DFT results

Q: What does r2SCAN+rVV10 give for a C atom (in C4H14HfN3; bonded to 3 H and N; one of 4 alike) of the adsorbed product of the step O-Hf(C5H5)(NMe2)2* + NH3 → O-Hf(NH2)(NMe2)2* + CpH (earlier: HfCp(NMe2)3 binds at O-H and loses NMe2 as HNMe2) on silanol-terminated SiO2 (α-cristobalite, (101) face) with 4.9 single ≡Si–OH sites per nm² (coverage 0.61 per nm²) (remark: the product may have lower forms)?
A: The shortest bond length C-H is 1.09 Å, the longest bond length C-H is 1.10 Å, the bond length C-N is 1.45 Å and the height above the adsorbate-free surface's top heavy atom is 4.0 Å.